Calculated properties

[B3LYP-D4/C-PCM] second transition state of the H₃PO₄ wet etch step cutting the Ge-N bond of GeF₃-NHGe(OH)₃, a cluster standing in for the oxidised surface of germanium nitride, 3 further explicit waters, etchant at 1 mol/L, associative path; at this point: H transfer: Ge-N distance (bond to the leaving group) = 1.896 Å, magnitude of the imaginary frequency = 978 cm-1